AM05 run on orthorhombic AuCoNbY in Amm2 finished: D(E) averaged from about 0.2 eV below to about 0.2 eV above EF = 0.547 states/eV per atom, mean Fermi speed = 3.357 10⁵ m/s
PBE+U run on BaEu2Rh4Ge16 in I4/mmm finished: unit cell dimension a = 6.592 Å, unit cell dimension c = 22.05 Å
PBEsol run on WGeSi in P4/mmm finished: formation enthalpy = -0.2 eV atom⁻¹
r²SCAN+rVV10 run on tetragonal SnPbO2 in P4mm finished: lowest zone-center optical phonon frequency (negative if imaginary) = 102.2 cm⁻¹
PET-OMat-S (machine-learned potential) run on trigonal SnSi5C6 in P3m1 finished: lowest zone-center optical phonon frequency (negative if imaginary) = 88.81 cm⁻¹
PBEsol run on Mg2SnGeO6 in Cm, +0.8% biaxial strain in the (100) plane finished: longest Ge–neighbour distance in the first coordination sphere = 1.865 Å, perpendicular strain ε⊥ along the (100) normal = -0.811 %
MS2 run on PbTiSe2Te2, two-dimensional (2D) nanosheet finished: theoretical energy band gap = 0.0 eV
PBE run on Na2MgMn3O8 in R-3m (remark: doubtful) finished: hole eff. mass (directional harmonic avg.) = 5.285 m_0